Calculated properties

DFT (PBEsol) run on A15 SnV3 (Pm-3n), Pt replacing Sn, 1 out of 8 finished: density of states within about 0.4 eV of the Fermi level = 1.265 states/eV per atom
MGGAC run on orthorhombic Al4Cu3AgTi4 (Amm2), neutral Cu vacancy (site 2 of 2), supercell size: 36 atoms finished: density of states within about 0.4 eV of the Fermi level = 0.544 states/eV per atom, spin polarisation near the Fermi level = -4.24 %, net spin moment of the cell = 16.09 μB, largest spin moment on one atom = 1.092 μB
r2SCAN+rVV10 run on FeCoAl2 (Pmma), Sn substituting for Al (next to 2 Co and 6 Fe), 1 in 16 (remark: doubtful: the run may have ended in a false, metastable or unconverged electronic or spin state) finished: density of states within about 0.4 eV of the Fermi level = 0.500 states/eV per atom, spin polarisation near the Fermi level = -23.49 %, net spin moment of the cell = 7.355 μB, largest spin moment on one atom = 1.956 μB
r2SCAN meta-GGA run on monoclinic Al3Mo5 (C2/c), Mn replacing Mo (14-fold site), 1 out of 20 finished: density of states within about 0.4 eV of the Fermi level = 0.577 states/eV per atom, spin polarisation near the Fermi level = 7.31 %, net spin moment of the cell = 2.721 μB, largest spin moment on one atom = 2.999 μB
r2SCAN+SOC run on tetragonal ZrHf4C5 (I4/mmm) finished: density of states within about 0.4 eV of the Fermi level = 0.112 states/eV per atom
optPBE-vdW run on trigonal Sn4TaSe10 (P-3m1), Sb replacing Sn (site 2 of 2), 1 out of 12 finished: density of states within about 0.4 eV of the Fermi level = 0.233 states/eV per atom
DFT (PBEsol) run on hexagonal Ag3Pt (P-6m2), Ni replacing Pt, 1 out of 9 finished: density of states within about 0.4 eV of the Fermi level = 0.377 states/eV per atom
HSE06 hybrid DFT run on orthorhombic W3TaS2Se6 (Pmm2), neutral W vacancy (site 2 of 3), supercell size: 24 atoms finished: density of states within about 0.4 eV of the Fermi level = 0.198 states/eV per atom
r2SCAN meta-GGA run on monoclinic AuCu5Mg8Ge2 (C2/m) finished: density of states within about 0.4 eV of the Fermi level = 0.268 states/eV per atom, energy of mixing from Mg4Au3Ge and Mg4Cu3Ge in the R-3m structure = -7.353 meV/atom
HSE06 hybrid DFT run on tetragonal Rh4TiMg3 (P4/mmm), Cu replacing Rh, 1 out of 16 finished: density of states within about 0.4 eV of the Fermi level = 0.259 states/eV per atom
DFT (PBEsol) run on Nb3C2 (R-3c), neutral Nb interstitial, 40-atom cell finished: density of states within about 0.4 eV of the Fermi level = 0.427 states/eV per atom
OFR2 run on tetragonal MnCrVTi (P4mm) finished: density of states within about 0.4 eV of the Fermi level = 1.163 states/eV per atom
DFT (PBEsol) run on trigonal GaIn2P2As (P-3m1), neutral In vacancy, supercell size: 24 atoms finished: density of states within about 0.4 eV of the Fermi level = 0.459 states/eV per atom
DFT (PBEsol) run on Zr3AlC2 MAX phase (P63/mmc), Pb substituting for Zr (6-fold site), 1 in 18 finished: density of states within about 0.4 eV of the Fermi level = 0.351 states/eV per atom
r2SCAN meta-GGA run on trigonal Mo2NbTaP4 (P3m1), neutral Nb self-interstitial, supercell size: 48 atoms (remark: doubtful: a label or description may not fit the structure that was computed) finished: density of states within about 0.4 eV of the Fermi level = 0.425 states/eV per atom
r2SCAN meta-GGA run on tetragonal Al3N2As (I-4m2), -0.75% biaxial strain in the (001) plane, indexed on the ordered cell finished: density of states within about 0.4 eV of the Fermi level = 0.075 states/eV per atom
DFT (PBEsol) run on orthorhombic Pt3TaCa2Si4 (C222) finished: density of states within about 0.4 eV of the Fermi level = 0.407 states/eV per atom
DFT (PBEsol) run on 9R-RuBaO3 (R-3m), Pb replacing Ru (site 2 of 2), 1 out of 6 finished: density of states within about 0.4 eV of the Fermi level = 0.627 states/eV per atom
DFT (PBEsol) run on tetragonal InBaP (P4/nmm), neutral In antisite on the Ba site, supercell size: 24 atoms (remark: doubtful: the average over energy may be far from the value at the Fermi level itself, and can even change the other way) finished: density of states within about 0.4 eV of the Fermi level = 0.331 states/eV per atom
DFT (PBEsol) run on CaMgRh2Ge2 (C2/m) finished: density of states within about 0.4 eV of the Fermi level = 0.467 states/eV per atom
HSE06 hybrid DFT run on tetragonal Al4Ga3ZnCa2 (P-4m2) (remark: doubtful) finished: density of states within about 0.4 eV of the Fermi level = 0.188 states/eV per atom
HSE06 hybrid DFT run on orthorhombic VZr4C2N3 (Imm2), neutral N vacancy (site 1 of 3), supercell size: 30 atoms finished: density of states within about 0.4 eV of the Fermi level = 0.297 states/eV per atom
HSE06 hybrid DFT run on tetragonal AgPdCa4 (P4/mcc) finished: density of states within about 0.4 eV of the Fermi level = 0.565 states/eV per atom
TM run on rhombohedral Al2GaPt4Y (R-3m), neutral Y vacancy, supercell size: 32 atoms finished: density of states within about 0.4 eV of the Fermi level = 0.343 states/eV per atom